Computed values

* Na2Al2S3Se (space group C2, No. 5): r²SCAN calculated bandgap 4.02 eV
* HfIrAuSn (space group I-4m2, No. 119): rSCAN calculated bandgap 0.00 eV
* MnAl (space group Cmcm): LDA calculated bandgap 0.00 eV
* Cs2AsCl5 (space group I4mm, No. 107), at the lattice parameters of Fr2AsCl5: GGA-PBEsol calculated bandgap 3.11 eV